Calculated properties

Crystal, Symmetry, Theory, Calculated E_g [eV]
trigonal Ti5HfC3, P31m, HSE06, 0.00